Computed values

- CdIBr (Pmmn): rev-vdW-DF2 net moment 0.0 μB/atom
- L12 ScGa3 (Pm-3m): r²SCAN net moment 0.0 μB/atom
- Sn₃₂GeS₇F₄₈ (R3): r²SCAN net moment 0.0 μB/atom
- WTeO₅ (P2₁): r²SCAN+rVV10 net moment 0.0 μB/atom
- Ca₃GeSe₃S (R3m): r²SCAN+rVV10 net moment 0.0 μB/atom
- Cu₂SnTe₃ (Imm2): r²SCAN+rVV10 net moment 0.0 μB/atom
- Ba₂CaO₃ (P3̄m1): r²SCAN net moment 0.0 μB/atom
- Cs₅Y₆CuSe₆S₆ (P321): r²SCAN+rVV10 net moment 0.0 μB/atom
- MgNb12PbSi4C6 (P-6): r²SCAN net moment 0.0 μB/atom
- Nd3MnSi5 (P-62m): r²SCAN (remark: 4f moments left out) net moment 0.3 μB/atom
- Cs₂Mo₆Se₃S₃ (P3̄): r²SCAN+rVV10 net moment 0.0 μB/atom
- MnVW4Se12 (Amm2): r²SCAN+rVV10 net moment 0.0 μB/atom